Task: estimate the LDA result for perovskite KTaO3 ((111) film at +2% biaxial strain, space group Cm, pseudocubic axes a ≤ b ≤ c) (remark: not checked against measurements; functionals disagree on how polar it is).
Answer: mean polar off-centring of tantalum along the a axis 0.006 Å, avg. Ta polar shift ∥ b 0.006 Å and average Ta polar off-centering along c 0.011 Å